First-principles data

formula & symmetry & experiment & theory & computed bandgap [eV] \\
\hline
Tl$_2$S & P-3m1 & Tl2S (R-3): band gap 1.2 eV & HSE06+D3 & 0.00 \\
RbSiHS & P2$_1$/m & - & HSE06 & 1.96 \\
TaNa$_3$O$_4$ & C2/c & - & HSE06 & 6.39 \\
BiRhLi & P4/nmm & - & r²SCAN+rVV10 & 0.00 \\
spinel Y2CdSe4 & Fd-3m & - & HSE06 & 1.49 \\
RbAs4O6Br & P6/mmm & - & HSE06 & 4.22 \\
BiPbPdAc & P4/nmm & - & r2SCAN & 0.00 \\
K2NiF4-type ZnRb$_2$F$_4$ & - & - & r²SCANh & 6.32 \\